r²SCAN+SOC predicts that ThWB$_4$ in Cmmm (remark: doubtful: it includes the strain energy of another functional's geometry) has a heat of formation of -0.55 eV atom⁻¹.
PBE predicts that the (100) face of ScTaO$_4$ in Cmmm (d$_{slab}$ = 13.3 Å) has a valence band maximum below the vacuum level of 6.73 eV.